Simulation summary

formula	symmetry	method	volume per atom [Å^3/atom]
CaSiP$_{2}$	#15	r²SCAN	21.4
La$_{7}$Zr	#225	r²SCAN	34.6
ZrNbPd$_{14}$	#123	r²SCAN	15.3
ZrIrGa$_{4}$	#63	r²SCAN	16.9